When NaLi3Ti4Ir4Sn4 in P-43m is calculated with r2SCAN meta-GGA, the volume is 16 Å³ per atom.